Simulation summary

Task: estimate the DFT (PBEsol) result for a two-dimensional (2D) nanosheet of Cu$_{4}$O$_{3}$S (remark: doubtful: the cell and its end members may not have kept one structure).
Answer: E$_{mix}$ (reference: CuO and CuS sheets of the same type) 67.38 meV per atom